First-principles data

orthorhombic Hf$_4$C$_3$ [Cmmm, no. 65], spin-orbit: if heavy by Ziman's formula (on r2SCAN's electron-phonon coupling, with PBEsol's spin-orbit correction) => phonon-limited TCR at 300 K (r2SCAN, including any SOC correction) 0.466 % per K
monoclinic PbSn$_7$O$_{16}$ [P2, no. 3] by AMSET (on r2SCAN's bands) => photodiode electron mobility μ$_n$ 296.3 cm2/V·s, μ$_p$ in the photodiode 2.8 cm2/V·s
trigonal Au$_3$AsS$_3$ [P$\bar{3}$m1, no. 164] by r2SCAN+rVV10 => κ$_{lat}$ along the a axis at 300 K from the phonon Boltzmann equation in r2SCAN 1.19 W/(m K), lattice thermal cond. κ$_{latt}$ ∥ b (T = 300 K, r2SCAN, Boltzmann eq.) 1.19 W/(m K), c-axis lattice thermal conductivity at 300 K from the Boltzmann transport equation with r2SCAN 0.66 W/(m K), thermal-conductivity-weighted median phonon mean free path at 300 K from r2SCAN BTE calculations 10.0 nm, Tr(κ$_L$)/3 of the isotopically pure material at 300 K (BTE, r2SCAN functional) 1.01 W/(m K), four-phonon scattering rate of heat-carrying phonons normalized to their total rate at 300 K (Boltzmann equation, r2SCAN functional) 14.6 %
orthorhombic CsMgZnBiSe(131) surface [C222$_1$, no. 20] by r²SCAN => specific surface energy 0.3 J m-2